Computed values

Calculations on amorphous Ni₅₀Ta₅₀ with one Ta atom replaced by B (averaged over sites) with r2SCAN (remark: not checked against measurements; a learned potential made the glass; only 2 sites gave a value) yield a formation energy of the substitutional atom, bulk B and Ta references of 0.13 eV. With r2SCAN, we obtain for a Ge_Al-N_O pair in alpha-alumina [#167] (minimum-energy configuration at every charge state) (remark: not checked against measurements) a (+/0) level relative to the valence band maximum of 1.26 eV, a pressure coefficient of ε(+1/0) − E_V of -3 meV/GPa and a d[E_C − ε(+1/0)]/dP of 53 meV/GPa. Calculations on a Hf_Ga-V_Ga pair in β-gallium oxide (minimum-energy configuration at every charge state) with HSE06 (remark: its two charges lie on unlike sites or axes; not checked against measurements) yield a (0/2-) level relative to the valence band maximum of 1.84 eV, a pressure coefficient of ε(0/-2) − E_V of 15 meV/GPa and a d[E_C − ε(0/-2)]/dP of 31 meV/GPa. With r2SCAN, we obtain for Ti substituting for Sc at the coincidence interface of Al₃Sc(111) with Si-terminated 3C-SiC(111) (1 solute per 1.16 nm², 4:13 surface unit cell match, twist angle 13.9°, SiC strain 4.1% and 4.1%) (remark: not checked against measurements; an idealized interface, with no sites tried inside the SiC; the conductor would break within itself first; includes a transfer of charge that parted faces wouldn't have) an energy change on moving a substitutional solute atom from bulk Al₃Sc to the SiC fracture surface of 1.92 eV. Calculations on wurtzite-structure GaN containing 8.33 at.% calcium and 8.33 at.% hafnium relative to total cations (biaxially strained (-2%) (0001) film, single Ga₄₀Ca₄Hf₄N₄₈ SQS, coherent polarization reversal through the layered hexagonal phase) with PBEsol (remark: not checked against measurements) yield a polarization switching barrier of 514.9 meV per formula unit, an energy of the switched state relative to the initial state, with the dopant sites unchanged of 13.0 meV per formula unit and a P_s = ΔP/2 along the c axis of 132.2 μC/cm2. With rev-vdW-DF2//r2SCAN+rVV10, we obtain for the ligand transfer F* + SnCl4 → Cl* + SnFCl3, which hands Cl to a top Zn atom (originally bonded to 5 F) on ZnF₂ (110) (1.65 nm² surface cell) (remark: not checked against measurements; the product has a lower form) a ΔE (separated reactants → separated products) of 0.56 eV and a product desorption energy of 1.80 eV. Calculations on a single In adatom on W(110) with RPBE (remark: the same calculation in r2SCAN+rVV10 missed its lab check on barriers) yield a hopping barrier along the easiest diffusion direction of 0.186 eV. Calculations on an O atom (bonded to 1 Ga and 2 Zn; to 1 Ga and 3 Zn without the defect; 2.35 Å from the defect) at an O vacancy holding two H (charge 0; as two H on metals; the missing O was bonded to 2 In and 2 Zn; nearest metals In at 2.0 Å, Zn at 2.0 Å, Zn at 2.2 Å, In at 2.7 Å and Ga at 3.3 Å) in a-InGaZnO₄ model prepared by cooling at 3 K/ps with r2SCAN (remark: not checked against measurements; a learned potential made the glass; with the core hole its sign may differ) yield an initial-state chemical shift of the O 1s binding energy from its mean in the defect-free film of -0.66 eV and an initial-state contribution to the O 1s binding energy shift, referenced to the same atom with no defect present of -0.05 eV. With r2SCAN+rVV10, we obtain for Hf₀.₅Zr₀.₅O₂ in the antipolar Pbca structure, dual-substituted on the cation sublattice with 3.12% Sc and 3.12% P (no applied stress, one SQS realization with cell contents Hf₁₅Zr₁₅ScPO₆₄) a cell volume per cation of 33.40 Å3. Calculations on the elementary step *N₂H₄ → 2 *NH₂ on Ru(0001) in the presence of 2.0 preadsorbed CH₂CHCHCH₂ species per nm² (surface cell area 1.02 nm²) with rev-vdW-DF2 (remark: not checked against measurements) yield a ΔE_rxn (species adsorbed separately) of -1.89 eV. With r2SCAN, we obtain for Rh₂Si [#62] (Co₂Si-type, b < a < c, uniaxial tension along [100], all other stress components relaxed) a d(Rh–Rh) (most elongated Rh–Rh bond, tensile strain ε = 0%) of 2.847 Å, a d(Rh–Rh) (most elongated Rh–Rh bond, tensile strain ε = 1%) of 2.880 Å, a d(Rh–Rh) (most elongated Rh–Rh bond, tensile strain ε = 2.5%) of 2.929 Å, a d(Rh–Rh) (most elongated Rh–Rh bond, tensile strain ε = 5%) of 3.015 Å, a d(Rh–Rh) (most elongated Rh–Rh bond, tensile strain ε = 7.5%) of 3.103 Å and a d(Rh–Rh) (most elongated Rh–Rh bond, tensile strain ε = 10%) of 3.190 Å. With r2SCAN, we obtain for an excess sulfur atom in a-Ti₄₂Si₈N₅₀ (in one cell, at the highest saddle of the easiest endless path, with nearby atoms N 2.07, Si 2.14, Ti 2.29, Ti 2.55 Å away, without zero-point energy) (remark: not checked against measurements; a cell of the glass isn't fully settled; the settled glass's own saddles weren't calculated, which makes the barrier unsure; for H in metallic glasses such barriers are mostly above the measured ones; a learned potential made the glass) an overall activation barrier per atom for permeation from triplet S₂ in the gas phase of 0.55 eV.